Calculated properties

Al2CaGeO6 (space group P-1, #2); r2SCAN meta-GGA; density ρ 3.98 g/cm³; energy above the convex hull of competing phases 43 meV per atom; crystal binding energy relative to isolated atoms 5.93 eV/atom
Cs2Rb3Na2Ag8V5O20 (space group C2); r2SCAN+rVV10; electron density-of-states effective mass 1.50 m₀; hole DOS mass 1.87 m₀; minimum interband spacing to the next-higher band over near-edge electron states 0.03 eV; minimum directional electron effective mass 0.90 m₀; heaviest principal electron mass 5.69 m₀; energy separation between the CBM and the opposite-spin conduction band edge 0.00 eV
ScAgSr4Te2O12 (space group P-1, #2); r2SCAN meta-GGA; volume per atom 14 Å3/atom
BaCa(O2)2 (space group P21/c); the study of doping limits (r2SCAN, against HSE06's band edges); p-type pinning level E_pin − E_VBM -0.29 eV
Al7RhO12 (space group P-1); HSE06 hybrid DFT; volume per atom 10 Å3/atom
PtTa (space group P4/mmm, #123); r2SCAN meta-GGA; energy above the convex hull of competing phases -16 meV per atom; N(EF) 0.50 per eV per atom
Ti10Hg2PbB16 (space group P3m1); r2SCAN meta-GGA; magnetization M 0.0 μB/atom
Ni5Ti4Sb5 (space group I-4, #82), (211) surface plane, NSP calculation; r2SCAN meta-GGA; surface energy 1.6 J/m^2
sodium bismuthate(V) (space group R3c, #161); r2SCAN meta-GGA; B0 109 GPa
chalcopyrite GaAlAs2 (space group I-42d); r2SCAN meta-GGA; density ρ 4.48 g/cm³; energy above the convex hull of competing phases 4 meV per atom; crystal binding energy relative to isolated atoms 3.58 eV/atom
RhScTe (space group P6_3mc, #186); r2SCAN meta-GGA; density ρ 7.01 g/cm³; energy above the convex hull of competing phases 290 meV per atom; crystal binding energy relative to isolated atoms 4.82 eV/atom; N(EF) 0.31 per eV per atom
thorium tritelluride (space group P2_1/m, #11); r2SCAN+D4; magnetization M 0.0 μB/atom
Mg2TiO4 (space group P4122); r2SCAN meta-GGA; density ρ 3.55 g/cm³; energy above the convex hull of competing phases 5 meV per atom; crystal binding energy relative to isolated atoms 5.94 eV/atom; vs observed: density = 3.52 g/cm³ (tetragonal)
Ta3Pd4 (space group P4/mmm); r2SCAN meta-GGA; G 62 GPa; Young's modulus 170 GPa
InTaN2 (space group Pbca); HSE06 hybrid DFT; calculated minimum vertical gap between the valence and conduction bands 1.33 eV; calculated Eg^SOC 1.26 eV
Cd3Ni2Hf (space group Fd-3m, #227); r2SCAN meta-GGA; density ρ 10.22 g/cm³; energy above the convex hull of competing phases 76 meV per atom; crystal binding energy relative to isolated atoms 3.32 eV/atom; N(EF) 0.33 per eV per atom